Calculated properties

According to ωB97M-V//ωB97X-D3(BJ), the gas-phase abstraction Ni(Me-amd)2 + OH → Ni(CH3NC(CH2)NCH3)(Me-amd) + H2O (Me-amd: N,N'-dimethylacetamidinate) (remark: this method missed its lab check on activation energies) has a doublet TS enthalpy relative to isolated reactants (T = 298 K) of -65.3 kJ mol⁻¹. At the CCSD(T)//ωB97X-D3(BJ) level, the protolytic elimination of CH3OH from Hf(CH3O)2(NH2)2 + NH3 to form Hf(CH3O)(NH2)3 in the gas phase (remark: the same calculation in ωB97M-V missed its lab check on activation energies; the saddle lies below the separated products; its basis overbinds saddles with such heavy atoms, so the barrier is probably too low) shows a singlet TS enthalpy relative to isolated reactants (T = 298 K) of 17.6 kJ mol⁻¹. According to PBE0-D3(BJ)//ωB97X-D3(BJ), the protolytic elimination of HCl from Ta(CH3)3Cl2 + HCOOH to form Ta(HCOO)(CH3)3Cl in the gas phase (remark: the same calculation in ωB97M-V missed its lab check on activation energies; the saddle lies below the separated products) has a singlet TS enthalpy relative to isolated reactants (T = 298 K) of -2.0 kJ mol⁻¹. According to PBE0-D3(BJ)//ωB97X-D3(BJ), the gas-phase protolysis Pt(CH3)2(CO)2 + HI → Pt(CH3)I(CO)2 + CH4 (remark: the same calculation in ωB97M-V missed its lab check on activation energies) has a singlet TS enthalpy relative to isolated reactants (T = 298 K) of 45.2 kJ mol⁻¹. According to PBE0-D3(BJ)//ωB97X-D3(BJ), the gas-phase reaction Ru(dmbd)(CO)2 + Si(CH3)(OSiH3)3 → Ru(Si(OSiH3)3)(dmbd)(CH3)(CO)2 (second reactant: a molecular model of a methyl; surface modeled: a low-k organosilicate; dmbd: 2,3-dimethylbutadiene) (remark: not checked against measurements; part of the path wasn't followed, so the barrier may be higher) has a singlet TS enthalpy relative to isolated reactants (T = 298 K) of 30.8 kJ mol⁻¹. According to PW6B95-D3(BJ)//ωB97X-D3(BJ), the gas-phase protolysis Rh(MeCp)(chd) + HI → Rh(chd)I + MeCpH (MeCpH: 1-methylcyclopentadiene, chd: 1,3-cyclohexadiene) (remark: the same calculation in ωB97M-V missed its lab check on activation energies; the saddle lies below the separated products) has a singlet TS enthalpy relative to isolated reactants (T = 298 K) of 45.3 kJ mol⁻¹. At the ωB97M-V//ωB97X-D3(BJ) level, the protolytic elimination of CH3CHCH2 from Rh(CH2CHCH2)(CO)2 + HBr to form RhBr(CO)2 in the gas phase (remark: this method missed its lab check on activation energies) shows a singlet TS enthalpy relative to isolated reactants (T = 298 K) of 47.4 kJ mol⁻¹. At the ωB97M-V//ωB97X-D3(BJ) level, the protolytic elimination of HCl from TaCl4I + HI to form TaCl3I2 in the gas phase (remark: this method missed its lab check on activation energies) shows a singlet TS enthalpy relative to isolated reactants (T = 298 K) of 32.4 kJ mol⁻¹. At the CCSD(T)//ωB97X-D3(BJ) level, the protolytic elimination of HCl from SiHCl2OCH3 + CH3OH to form SiHCl(OCH3)2 in the gas phase (remark: the same calculation in ωB97M-V missed its lab check on activation energies; part of the path wasn't followed, so the barrier may be higher) shows a singlet TS enthalpy relative to isolated reactants (T = 298 K) of 48.6 kJ mol⁻¹. At the PBE0-D3(BJ)//ωB97X-D3(BJ) level, the gas-phase abstraction Ru(dmbd)(CO)3 + O → Ru(CH3C(CH2)C(CH2)CH2)(CO)3 + OH (dmbd: 2,3-dimethylbutadiene) (remark: the same calculation in ωB97M-V missed its lab check on activation energies; the saddle lies below the separated products) shows an activation enthalpy at 298 K relative to the separated reactants on the triplet surface of -84.2 kJ mol⁻¹. At the ωB97M-V//ωB97X-D3(BJ) level, the gas-phase protolysis AlF3 + HBr → AlBrF2 + HF (remark: this method missed its lab check on activation energies; the saddle lies below the separated products) shows a singlet TS enthalpy relative to isolated reactants (T = 298 K) of -20.0 kJ mol⁻¹. According to PW6B95-D3(BJ)//ωB97X-D3(BJ), the gas-phase proton-transfer ligand exchange between SiH3N(CH3)2 and H2O2 forming SiH2(N(CH3)2)(OOH) + H2 (remark: the same calculation in ωB97M-V missed its lab check on activation energies) has a singlet TS enthalpy relative to isolated reactants (T = 298 K) of 125.3 kJ mol⁻¹.